r2SCAN+rVV10 with HSE06 band edges gives As at the Se position (As(Se)) in BaSe2 (barium diselenide) (C2/c) (in the growth that favours it most) an energy of formation for net charge +1 with the electron chemical potential at the VBM of 1.35 eV, an energy of formation for net charge 0 with the electron chemical potential at the VBM of 1.64 eV and an energy of formation for net charge -1 with the electron chemical potential at the VBM of 2.78 eV.
r2SCAN with HSE06 band edges predicts that Si at the Ga position (Si(Ga)) in CuPt-ordered GaInP2 (R3m) (in the growth that favours it most) has an energy of formation for net charge +1 with the electron chemical potential at the VBM of -0.51 eV and an energy of formation for net charge 0 with the electron chemical potential at the VBM of 0.96 eV.